When AlAsBSb (11-20) in R3m, rhombohedral (t_film = 5.8 Å) is calculated with r2SCAN meta-GGA (remark: doubtful: it includes the strain energy of another functional's geometry), the surface energy is 0.9 J/m2.
We ran DFT (PBEsol) on the (10-10) surface of Hf2CN in P-3m1 (8.2 Å film) and found that its surface energy is 2.8 J/m2.